According to r2SCAN-D4/SMD//B3LYP-D4, the aqueous cleavage of the Ge-H bond of Ge(SiH3)2(OH)-H (a cluster model of SiGe) by OH⁻ (3 further explicit waters, etchant at 1 mol/L, associative path) (remark: this method missed its lab check; no saddle was found, so a constrained structure stands in for it) has a Gibbs energy of the second transition state relative to the separated reactants (Ge-H breaks, 25 °C) of 93.9 kJ/mol. According to HSE06 on r2SCAN geometries, an O atom (bonded to 1 In, 1 Ga and 2 Zn; 3.05 Å from the defect) at interstitial H (charge +1; as a hydroxyl; nearest metals Zn at 2.5 Å, Zn at 2.5 Å, Zn at 2.5 Å, In at 2.6 Å and In at 2.7 Å) in amorphous InGaZnO_x (In/Ga/Zn molar ratio 2/1/2) (remark: such values missed their lab check; a learned potential made the glass; the structure isn't a minimum in HSE06) has a quadrupole coupling C_Q of ¹⁷O of -1.88 MHz. According to RPBE//rev-vdW-DF2, HCHO* dissociation to HCO* + H* at the (211) surface of rhodium (remark: not checked against measurements) has a reaction energy (each species adsorbed separately) of -0.07 eV. According to LAK + Boltzmann transport, hcp-Ru(11-20) slab with one Al atom adsorbed per supercell (surface area per cell: 80 Å²) (remark: the same calculation in r2SCAN missed its lab check) has a diffuseness 1 - p of electron scattering (share of drift momentum lost, 0 if specular) of 0.722, an added resistivity times thickness per surface of a thick film (averaged over current directions) of 5.54 μΩ cm nm, an added resistivity times thickness per surface of a thick film (current along [0001]) of 2.78 μΩ cm nm, an added resistivity times thickness per surface of a thick film (current along [1-100]) of 8.29 μΩ cm nm, a diffuse-scattering cross-section per defect of 6.1 Å² and a rise in resistivity times thickness over the clean surface's, scaled to one defect per nm² of 0.47 μΩ cm nm.